DFT results

With r2SCAN, we obtain for La4Cu2Ag5 [P2/m] an ε_2 at 0.5 eV excluding the intraband (Drude) term of 85, an ε_2 at 0.75 eV excluding the intraband (Drude) term of 45, an ε_2 at 1 eV excluding the intraband (Drude) term of 36, an ε_2 at 1.25 eV excluding the intraband (Drude) term of 25, an ε_2 at 1.5 eV excluding the intraband (Drude) term of 17 and an ε_2 at 2 eV excluding the intraband (Drude) term of 11.
With r2SCAN, we obtain for Ag8Te [I4/mmm] a mean atoms-in-molecules (AIM) basin volume for Ag of 17.8 Å3 and a mean atoms-in-molecules (AIM) basin volume for Te of 24.8 Å3.